Simulation summary

r2SCAN predicts that Ni-doped monoclinic ZrO<sub>2</sub> (P21/c) with Ni on 6.25% of cation sites and charge-compensating vacancies on 3.12% of O sites (cell and ions relaxed to zero stress, single Zr<sub>30</sub>Ni<sub>2</sub>O<sub>62</sub> SQS cell) has an ε<sub>r</sub>^S (static, mean) of 19.3, a minimum principal value of the static relative permittivity tensor at fixed strain of 16.2, an intermediate principal static κ at fixed strain of 20.1 and a maximum principal static dielectric constant, strain-clamped of 21.4. CCSD(T)//ωB97X-D3(BJ) predicts that the gas-phase dissociative ionization e⁻ + Co(NH2)2 → Co(NH2) + NH2⁺ + 2 e⁻ (remark: not checked against measurements) has a thermodynamic threshold energy at 0 K of 14.83 eV. HSE06 (relaxed in HSE06) gives an O vacancy in amorphous In-Ga-Zn oxide (In:Ga:Zn = 4:1:1) (174-atom sample no. 2) (remark: a learned potential made the glass; not checked against measurements; the highest saddle's energy is only estimated; corrected for the glass's own relaxation) a long-range migration barrier from the lowest-energy site, charge state +2 of 1.54 eV. rev-vdW-DF2 gives CH<sub>3</sub>CH<sub>2</sub>C on Ir(211) (remark: this method missed its lab check) a formation energy referenced to gas-phase CH<sub>4</sub> and H<sub>2</sub> of 1.25 eV.